Simulation summary

formula & symmetry & functional & mean Bader basin volume V_Bader of Ag [Å3] & mean Bader basin volume V_Bader of Au [Å3] & mean Bader basin volume V_Bader of Al [Å3] \\
\hline
AlAu₄Ag & Cmmm, #65 & DFT (r2SCAN) & 15.9 & 21.7 & 5.5 \\